Computed values

Formula  Symmetry  Theory  Work function [eV]
BaAl₄(110) slab  I4/mmm  GGA-PBEsol  3.53